Calculated properties

crystal; system; theory; remark; result
CHOH adsorbed on Mo(110) precovered with 5.3 Cl per nm²; 1.12 nm² cell; optB88-vdW//rev-vdW-DF2; the same calculation in rev-vdW-DF2 missed its lab check on clean surfaces; formation energy w.r.t. CH₄(g) + H₂O(g) + H₂(g) 1.42 eV
SiBr adsorbed on the (10-12) facet of NbSi₂ with Si as the terminating layer; -; rev-vdW-DF2; this method missed its lab check; formation energy w.r.t. SiH₄(g) + HBr(g) + H₂(g) -1.74 eV
rhodium acetylacetonate complex Rh(acac)2 adsorbed on Rh(111); acac: acetylacetonate; RPBE//rev-vdW-DF2; the same calculation in rev-vdW-DF2 missed its lab check; E_form using solid Rh and CH₄, H₂O and H₂ gases as references 14.12 eV
adsorbed CH₃NC on Si–Ti-terminated C54-TiSi₂(131) (lattice constants ordered a < b < c); -; r²SCAN+rVV10//rev-vdW-DF2; the same calculation in rev-vdW-DF2 missed its lab check; formation energy w.r.t. CH₄(g) + NH₃(g) + H₂(g) 2.31 eV
an interstitial N2 molecule in amorphous InGaZnO4 of low density (5.53 g/cm³); at a site beside a void where it rests at charge 0 as an N2 molecule, with N bonded to no metal, and N bonded to no metal, Fermi level at the conduction band minimum, against N2 gas; DD-PBE0; "a learned potential made the glass; not checked against measurements; without dispersion; one site in one model; includes a lasting rearrangement of the glass"; formation energy in charge state 0 0.64 eV
Ru(PhEt) adsorbed on Ru(10-11); PhEt: ethylbenzene; rev-vdW-DF2; this method missed its lab check; E_form (ref. Ru(s), CH₄(g), H₂(g)) 5.93 eV
CH3CH2CH adsorbed on Ir(111); -; r²SCAN+rVV10//rev-vdW-DF2; the same calculation in rev-vdW-DF2 missed its lab check; ΔE_form (ref. CH₄(g) and H₂(g)) 1.68 eV
interstitial H near the SiO₂/Si₀.₅Ge₀.₅(001) interface, with the Si₀.₅Ge₀.₅ strained to Si; 1.8 Å into the amorphous SiO2 from interface 1, bonded to 1 Si at charge +1, bonded to 1 Si at charge -1, Fermi level at the VBM of Si0.5Ge0.5, against H2 molecules; HISS; "one site in one model; not checked against measurements"; "defect formation energy in charge state +1 0.50 eV; defect formation energy in charge state 0 0.33 eV; defect formation energy in charge state -1 0.96 eV"